Calculated properties

When CaV2TcO8 [C2/m, monoclinic] is calculated with HSE06, the calculated min. direct gap is 2.92 eV, the density is 3.67 g/cm^3 and the signed distance to the hull of all other phases (positive above) is -2 meV/atom. We ran r2SCAN+U on SrNiIrO6 [P-31c, trigonal] and found that its calculated min. direct gap is 0.67 eV. We ran r²SCAN on BaZn4O5 [C2, monoclinic] and found that its calculated min. direct gap is 1.36 eV. When TiGeO3 [R-3, rhombohedral] is calculated with HSE06, the calculated min. direct gap is 2.46 eV and the calculated band gap including spin-orbit coupling is 1.99 eV.